Calculated properties

[ωB97X-D3(BJ)] gaseous Si(SiH3)Cl2⁺, singlet, cation of: dichloro(silyl)silicon: Hirshfeld (stockholder) charge of the central Si = 0.51 e, Hirshfeld partial charge on the silyl ligand = 0.33 e, net charge on each Cl atom from Hirshfeld population analysis = 0.08 e
[ωB97X-D3(BJ)] gaseous Si(NSi2H6)⁻, triplet, anion of: (disilylamido)silicon: Hirshfeld (stockholder) charge of the central Si = -0.42 e, Hirshfeld charge on the disilylamido ligand = -0.58 e, Hirshfeld spin population on the central Si atom = 1.63, Hirshfeld spin population on the disilylamido ligand = 0.37